Computed values

When a (10-10) slab of SnGe in P63mc, no. 186 (11.2-Å-thick slab passivated with hydrogen) is calculated with r²SCAN, the excess energy per unit surface area vs. the bulk and free H2 molecules is 0.377 J m⁻².

When a (001) slab of ST12 germanium (7.2-Å-thick slab passivated with hydrogen) is calculated with GGA-PBE, the excess energy per unit surface area vs. the bulk and free H2 molecules is 0.479 J m⁻².

We ran PET-OMat-S (machine-learned potential) on the (010) surface of Sn2SiGe3 in Cm (6.3 Å film, hydrogen-capped) and found that its excess energy per unit surface area vs. the bulk and free H2 molecules is 0.255 J m⁻².

We ran SevenNet-l3i5 (machine-learned potential) on a (11-20) slab of Sn3Ge2Si in P3m1, no. 156 (6.4-Å-thick slab passivated with hydrogen) and found that its excess energy per unit surface area vs. the bulk and free H2 molecules is 0.515 J m⁻².

We ran SCAN on a (10-10) slab of 2H-carborundum (16.0-Å-thick slab passivated with hydrogen) (remark: doubtful: it includes the strain energy of another functional's geometry) and found that its excess energy per unit surface area vs. the bulk and free H2 molecules is -0.011 J m⁻².

When a (010) slab of SiSn in Imm2, no. 44 (3.7-Å-thick slab passivated with hydrogen) is calculated with r²SCAN, the excess energy per unit surface area vs. the bulk and free H2 molecules is 0.189 J m⁻².

We ran r²SCAN on a (10-10) slab of SiGe in R-3m, no. 166 (5.7-Å-thick slab passivated with hydrogen) (remark: doubtful: it includes the strain energy of another functional's geometry) and found that its excess energy per unit surface area vs. the bulk and free H2 molecules is 0.343 J m⁻².

We ran DFT-LDA on a (110) slab of diamond cubic elemental silicon (17.4-Å-thick slab passivated with hydrogen) and found that its excess energy per unit surface area vs. the bulk and free H2 molecules is -0.007 J m⁻².

We ran r²SCAN on a (111) slab of cubic diamond (carbon) (12.3-Å-thick slab passivated with hydrogen) and found that its excess energy per unit surface area vs. the bulk and free H2 molecules is -0.951 J m⁻².

When a (11-20) slab of SnGe3 in R3m, no. 160 (8.5-Å-thick slab passivated with hydrogen) is calculated with PET-MAD-S 1.6 (machine-learned potential), the excess energy per unit surface area vs. the bulk and free H2 molecules is 0.429 J m⁻².

When a (11-20) slab of SnSiGe2 in R3m, no. 160 (4.2-Å-thick slab passivated with hydrogen) is calculated with PET-MAD-S 1.6 (machine-learned potential), the excess energy per unit surface area vs. the bulk and free H2 molecules is 0.346 J m⁻².

When the (100) surface of Si3GeSn2 in Imm2 (4.1 Å film, hydrogen-capped) is calculated with GGA-PBEsol, the excess energy per unit surface area vs. the bulk and free H2 molecules is 0.213 J m⁻².

When a (010) slab of SnSi5 in Imm2, no. 44 (17.8-Å-thick slab passivated with hydrogen) is calculated with DFT-LDA (remark: doubtful: it includes the strain energy of another functional's geometry), the excess energy per unit surface area vs. the bulk and free H2 molecules is 0.076 J m⁻².

When a (100) slab of Ge2Si in I-4m2, no. 119 (8.0-Å-thick slab passivated with hydrogen) is calculated with vdW-DF2 (remark: doubtful: it includes the strain energy of another functional's geometry), the excess energy per unit surface area vs. the bulk and free H2 molecules is 0.205 J m⁻².

We ran PBE+D3 on a (110) slab of zinc-blende tin monocarbide in F-43m, no. 216 (8.9-Å-thick slab passivated with hydrogen) (remark: doubtful: it includes the strain energy of another functional's geometry) and found that its excess energy per unit surface area vs. the bulk and free H2 molecules is -0.102 J m⁻².

We ran GGA-PBE on a (001) slab of GeSi2 in C2/m, no. 12 (22.5-Å-thick slab passivated with hydrogen) and found that its excess energy per unit surface area vs. the bulk and free H2 molecules is 0.369 J m⁻².